Computed values

According to r2SCAN+rVV10, a-(HfO2)0.76(GeO2)0.24 (remark: a learned potential made the glass; this method failed its lab check; its conductivities tend to be low) has a Allen-Feldman thermal conductivity at 300 K of 0.726 W/(m K) and a thermal diffusivity at 300 K of 0.303 mm²/s. At the r2SCAN+rVV10 level, a-(La2O3)0.58(Al2O3)0.42 (remark: a learned potential made the glass; this method failed its lab check; its conductivities tend to be low) shows a Allen-Feldman thermal conductivity at 300 K of 0.738 W/(m K) and a thermal diffusivity at 300 K of 0.348 mm²/s. According to r2SCAN+rVV10, a-Si0.62Al0.38O0.525N0.857 (remark: a learned potential made the glass; this method failed its lab check; its conductivities tend to be low) has a Allen-Feldman thermal conductivity at 300 K of 1.32 W/(m K) and a thermal diffusivity at 300 K of 0.615 mm²/s. At the r2SCAN+rVV10 level, a-(In2O3)0.562(SnO2)0.344(ZnO)0.094 (remark: a learned potential made the glass; this method failed its lab check; its conductivities tend to be low) shows a Allen-Feldman thermal conductivity at 300 K of 0.780 W/(m K) and a thermal diffusivity at 300 K of 0.315 mm²/s. At the r2SCAN+rVV10 level, a-(HfO2)0.742(Al2O3)0.151(Ta2O5)0.107 (remark: a learned potential made the glass; this method failed its lab check; its conductivities tend to be low) shows a Allen-Feldman thermal conductivity at 300 K of 0.816 W/(m K) and a thermal diffusivity at 300 K of 0.327 mm²/s. At the r2SCAN+rVV10 level, a-Si0.86Mg0.14O1.353N0.338 (remark: a learned potential made the glass; this method failed its lab check; its conductivities tend to be low) shows a Allen-Feldman thermal conductivity at 300 K of 1.03 W/(m K) and a thermal diffusivity at 300 K of 0.540 mm²/s. At the r2SCAN+rVV10 level, amorphous As27Ge5Se68 (remark: a learned potential made the glass; this method failed its lab check; its conductivities tend to be low) shows a Allen-Feldman thermal conductivity at 300 K of 0.139 W/(m K) and a thermal diffusivity at 300 K of 0.105 mm²/s. According to r2SCAN+rVV10, a-Si11B80N9 (at.%, ρ = 1.850 g/cm³) (remark: a learned potential made the glass; this method failed its lab check; its conductivities tend to be low) has a Allen-Feldman thermal conductivity at 300 K of 0.950 W/(m K) and a thermal diffusivity at 300 K of 0.487 mm²/s.